rev-vdW-DF2//r2SCAN+rVV10 gives the reaction O-H* + Ru(EtCp)2 → O-Ru(EtCp)* + EtCpH (Ru(EtCp)2 = bis(ethylcyclopentadienyl)ruthenium) at a full inhibitor layer of (dimethylamino)trimethylsilane (bound by SiMe3(NMe2) + H* → SiC3H9* + C2H7N; 3.9 per nm²), less one molecule per cell, on a-Ta2O5 with an OH site density of 4.7 sites/nm² (1.27 nm² cell) (remark: not checked against measurements; crowded by its periodic images; one patch of a glass that a learned potential made; the slab has a lower form) a reaction barrier from the adsorbed state of 2.63 eV.

RPBE-D3//r2SCAN+rVV10 gives RuO4 on the (100)-(2×1) face of diamond with one H per dimer atom (coverage 0.99 per nm², intact) (remark: not checked against measurements; the gap nearly closes, so it's sensitive to the cell and method) an electronic adsorption energy ΔE_ads, exothermic negative of -0.46 eV.

harmonic transition-state theory on RPBE//rev-vdW-DF2 gives the reaction CH3C* → CH2C* + H* on Si-terminated ZrSi2(021) (axes c < a < b) a 200 °C forward rate constant, log10(k/s⁻¹) of 2.3, a 300 °C forward rate constant, log10(k/s⁻¹) of 4.0, a 400 °C forward rate constant, log10(k/s⁻¹) of 5.2 and a log10 k_b (s⁻¹ per site, unit coverages) at 300 °C of 7.3.

transition-state theory on rev-vdW-DF2//r2SCAN+rVV10 (no better than guessing on published processes) gives the initial uptake of tricarbonyl(2,3-dimethylbutadiene)ruthenium after the inhibitor acetylacetone (enol) (100 Pa; a full layer wherever it stays) on bare Ru(0001) vs. methylated a-SiO2 as a SiOCH model (2.8 nm⁻² Si-CH3, 1.4 nm⁻² OH) (precursor at 10 Pa) (remark: this method missed its lab check on sticking probabilities; first steps on ideal surfaces, not a film's selectivity; one patch of a glass that a learned potential made; the limits are for a further step that takes 1 s or no time; the slab may have a lower form; this approach missed its lab check on selectivity; uptake on Ru(0001) may be too high; uptake on SiOCH may be too low) a lower bound on log10 of the ratio of uptake rates, Ru(0001) to SiOCH, at 250 °C of -5.6, a lower bound on log10 of the ratio of uptake rates, Ru(0001) to SiOCH, at 350 °C of -4.7, an upper bound for the uptake rate on Ru(0001) relative to that on SiOCH, as log10, at 250 °C of -3.2 and an upper bound for the uptake rate on Ru(0001) relative to that on SiOCH, as log10, at 350 °C of -2.3.

r2SCAN ΔSCF on r2SCAN+rVV10 geometries predicts that an F atom (bonded to Hf; one of 2 alike) of intact adsorbed HfF4 on Si3N4(0001) (β phase, NH2: 6.0 nm⁻², NH: 6.0 nm⁻²) (coverage 0.67 per nm²) (remark: its lab check passed, but had no case like this) has a F 1s binding energy (referenced to the vacuum level of the adsorbate-free surface, calibrated to one measured line) of 689.62 eV.

r2SCAN-D4//ωB97X-D3(BJ) predicts that the prereaction complex for HfI4(g) + Si(OCH3)(OSiH3)3(g) → Hf(CH3O)I3(g) + SiI(OSiH3)3(g) (singlet; second reactant: a molecular model of a methoxy group; surface modeled: silica) (remark: not checked against measurements) has an enthalpy at 298 K with respect to the infinitely separated reactants of -71.2 kJ mol⁻¹.

r2SCAN+rVV10 predicts that a free-standing (110) film of 7 cation layers cut from rock salt (Fm-3m) AlN (bare) (remark: not checked against measurements) has a bond length averaged over cation layer 1 as counted from each of the two surfaces of 1.959 Å, a bond length averaged over cation layer 2 as counted from each of the two surfaces of 1.995 Å, a bond length averaged over cation layer 3 as counted from each of the two surfaces of 2.017 Å and a bond length averaged over cation layer 4 as counted from each of the two surfaces of 2.011 Å.

r2SCAN on HSE06 geometries predicts that a F_i-Zn_Si pair in diamond cubic Si [Fd-3m, No. 227] (charge 0, spin 1/2, about Cs symmetry, nucleus: Si with 4 Si at 2.35 to 2.36 Å, 5.77 Å from the atom with the most spin) (remark: the isotropic part lacks core polarization) has an isotropic part of the ²⁹Si hyperfine tensor of -10.7 MHz and an anisotropic part b of the silicon-29 hyperfine interaction (where A∥ = a + 2b) of -1.91 MHz.

B2GP-PLYP-D3(BJ)//ωB97X-D3(BJ) predicts that O atom loss from gaseous Rh(O)H2 to form RhH2 (remark: not checked against measurements) has a BDE(0 K) of 3.37 eV.

r2SCAN-D4//PBE0-D3(BJ) predicts that the gas-phase reaction CaH2 → CaH + H (remark: not checked against measurements) has a DH_298 (bond dissociation enthalpy) of 246.8 kJ mol⁻¹.

a mean-field microkinetic model on r2SCAN+rVV10//rev-vdW-DF2 (worse than guessing on published processes) predicts that thermal ALD of Rh on Rh(111) from [RhCl(PF3)2]2, then NH3, then H2 (doses: 10 Pa for 2 s then 100 Pa for 10 s then 100 Pa for 10 s, with 5 s purges) (remark: this model missed its lab check; the slab's lower magnetic state isn't used; self-limited growth) has a net Rh atom uptake per ALD cycle at 200 °C of 3.6 atoms/nm², a net Rh atom uptake per ALD cycle at 300 °C of 4.7 atoms/nm² and a net Rh atom uptake per ALD cycle at 400 °C of 7.5 atoms/nm².

r2SCAN molecular dynamics gives the recoil ejection of Si(CH3)2 from the surface of amorphous SiO2 with 4.1 Si-CH3 per nm² (kick along the outward normal to the group Si(CH3)2 as a whole, which has 2 Si-O bonds to the surface and whose Si lies 2.64 Å below the highest atom, 1.45 nm² cell at 0 K, one trajectory after a recoil of 15.83 eV) (remark: a learned potential made the glass) a local moment μ(Si(CH3)2) (within atomic spheres, t = 72.18 fs) of 0.00 μ_B, a local moment μ(Si(CH3)2) (within atomic spheres, t = 89.35 fs) of 0.10 μ_B, a local moment μ(Si(CH3)2) (within atomic spheres, t = 116.35 fs) of 0.00 μ_B, a local moment μ(Si(CH3)2) (within atomic spheres, t = 150.71 fs) of 0.00 μ_B, a local moment μ(Si(CH3)2) (within atomic spheres, t = 189.79 fs) of 0.00 μ_B and a local moment μ(Si(CH3)2) (within atomic spheres, t = 233.27 fs) of 0.00 μ_B.